Compound; Space group; Method; Result
langasite-type La₃Ga₅ZrO₁₄; -; DFT-HSE06; "HSE06 Fermi surface complexity factor for electrons 1; HSE06 conduction-band effective mass in the light-mass direction 0.37 m_e; me* (HSE06, heaviest direction) 0.50 m_e; min[E_CB2(k) − E_CB1(k)] for k near the CBM (HSE06) 1.05 eV; assured electron complexity factor (HSE06) 1; assured electron density-of-states effective mass (HSE06) 0.44 m_e"
ZnGa₂GeN₄; Pmn2₁; DFT-HSE06; "HSE06 Fermi surface complexity factor for electrons 1; HSE06 conduction-band effective mass in the light-mass direction 0.21 m_e; me* (HSE06, heaviest direction) 0.23 m_e; min[E_CB2(k) − E_CB1(k)] for k near the CBM (HSE06) 2.44 eV; assured electron complexity factor (HSE06) 1; assured electron density-of-states effective mass (HSE06) 0.21 m_e"
pre-perovskite lead titanate; I4/m; DFT-HSE06; "HSE06 Fermi surface complexity factor for electrons 1.1; HSE06 conduction-band effective mass in the light-mass direction 1.06 m_e; me* (HSE06, heaviest direction) 1.68 m_e; min[E_CB2(k) − E_CB1(k)] for k near the CBM (HSE06) 0.20 eV; assured electron complexity factor (HSE06) 1.1; assured electron density-of-states effective mass (HSE06) 1.51 m_e"
zircon-type LuVO4; I41/amd; DFT-HSE06; "HSE06 Fermi surface complexity factor for electrons 1; HSE06 conduction-band effective mass in the light-mass direction 0.94 m_e; me* (HSE06, heaviest direction) 1.32 m_e; min[E_CB2(k) − E_CB1(k)] for k near the CBM (HSE06) 0.60 eV; assured electron complexity factor (HSE06) 1; assured electron density-of-states effective mass (HSE06) 1.15 m_e"
wurtzite-derived zinc silicon nitride; -; DFT-HSE06; "HSE06 Fermi surface complexity factor for electrons 1; HSE06 conduction-band effective mass in the light-mass direction 0.34 m_e; me* (HSE06, heaviest direction) 0.39 m_e; min[E_CB2(k) − E_CB1(k)] for k near the CBM (HSE06) 1.9 eV; assured electron complexity factor (HSE06) 1; assured electron density-of-states effective mass (HSE06) 0.35 m_e"
beta-silicon nitride; -; DFT-HSE06; "HSE06 Fermi surface complexity factor for electrons 1.8; HSE06 conduction-band effective mass in the light-mass direction 0.21 m_e; me* (HSE06, heaviest direction) 1.39 m_e; min[E_CB2(k) − E_CB1(k)] for k near the CBM (HSE06) 0.36 eV; assured electron complexity factor (HSE06) 1.8; assured electron density-of-states effective mass (HSE06) 0.73 m_e"
Y₂O₂(O₂); C2/m; DFT-HSE06; "HSE06 Fermi surface complexity factor for electrons 3.2; HSE06 conduction-band effective mass in the light-mass direction 0.73 m_e; me* (HSE06, heaviest direction) 4.77 m_e; min[E_CB2(k) − E_CB1(k)] for k near the CBM (HSE06) 0.46 eV; assured electron complexity factor (HSE06) 3.1; assured electron density-of-states effective mass (HSE06) 2.39 m_e"
rock-salt calcium oxide; -; DFT-HSE06; "HSE06 Fermi surface complexity factor for electrons 3.5; HSE06 conduction-band effective mass in the light-mass direction 0.55 m_e; me* (HSE06, heaviest direction) 0.55 m_e; assured electron complexity factor (HSE06) 3.5; assured electron density-of-states effective mass (HSE06) 1.28 m_e; minimum vertical separation between the two lowest conduction bands near the CBM (HSE06, up to 5 eV) 4.65 eV"
ilmenite-type zinc metastannate; R3̄; DFT-HSE06; "HSE06 Fermi surface complexity factor for electrons 1; HSE06 conduction-band effective mass in the light-mass direction 0.24 m_e; me* (HSE06, heaviest direction) 0.25 m_e; assured electron complexity factor (HSE06) 1; assured electron density-of-states effective mass (HSE06) 0.24 m_e; minimum vertical separation between the two lowest conduction bands near the CBM (HSE06, up to 5 eV) 4.07 eV"
ZrSi₂O₆; C2/c; DFT-HSE06; "HSE06 Fermi surface complexity factor for electrons 3.1; HSE06 conduction-band effective mass in the light-mass direction 3.89 m_e; me* (HSE06, heaviest direction) 15.08 m_e; min[E_CB2(k) − E_CB1(k)] for k near the CBM (HSE06) 0.00 eV; assured electron complexity factor (HSE06) 3.1; assured electron density-of-states effective mass (HSE06) 11.18 m_e"
orthorhombic yttrium indium oxide; -; DFT-HSE06; "HSE06 Fermi surface complexity factor for electrons 1; HSE06 conduction-band effective mass in the light-mass direction 0.37 m_e; me* (HSE06, heaviest direction) 0.41 m_e; min[E_CB2(k) − E_CB1(k)] for k near the CBM (HSE06) 2.26 eV; assured electron complexity factor (HSE06) 1; assured electron density-of-states effective mass (HSE06) 0.38 m_e"
Mg₂SiO₄ (magnesium orthosilicate); Pbam; DFT-HSE06; "HSE06 Fermi surface complexity factor for electrons 1; HSE06 conduction-band effective mass in the light-mass direction 0.39 m_e; me* (HSE06, heaviest direction) 0.44 m_e; min[E_CB2(k) − E_CB1(k)] for k near the CBM (HSE06) 1.88 eV; assured electron complexity factor (HSE06) 1; assured electron density-of-states effective mass (HSE06) 0.40 m_e"